Calculated properties

Task: estimate the PET-OMat-S+D3(BJ) (machine-learned potential) result for SiGe5N8 (space group R-3m).
Answer: polycrystalline P-wave velocity 8.779 km s⁻¹, S-wave velocity of the polycrystalline material 5.489 km s⁻¹ and Debye temperature from elastic wave velocities 844.1 K

Task: estimate the DFT (r2SCAN) result for a neutral Ge-site vacancy in MgZnSiGeO6 (space group R3) (40-atom cell).
Answer: total spin magnetic moment of the cell 4 μB and maximum local spin moment 0.518 μB

Task: estimate the DFT (PBEsol) result for Zn at the Sn position in Ag6InSn (space group P4/mmm) (1 in 4) (remark: doubtful).
Answer: D(E) averaged from about 0.4 eV below to about 0.4 eV above EF 0.304 states/eV per atom

Q: What does DFT (LDA) give for SnGeSTe (space group R3m)?
A: The V/N is 25 Å³/atom.

Q: What does DFT (PBEsol) give for a Na3As-type Na3Sb(0001) slab (9.5 Å film)?
A: The surface energy γ is 0.3 J m-2.

Q: What does DFT (PBEsol) give for a Ba2N(10-11) slab (space group R-3m) (16.8 Å film)?
A: The avg. NN distance rNN is 2.648 angstrom, the film thickness measured between the outermost atomic centers is 15.24 angstrom and the minimum nearest-neighbour distance is 2.561 angstrom.

Q: What does PBEsol+D3 give for a hexagonal La2O2S(11-20) slab (8.0 Å film)?
A: The conduction band minimum below the vacuum level is 1.5 eV.

Task: estimate the AM05 result for YInTeSe (space group R3m) (remark: doubtful: it includes the strain energy of another functional's geometry).
Answer: formation energy from the elements -1.2 eV per atom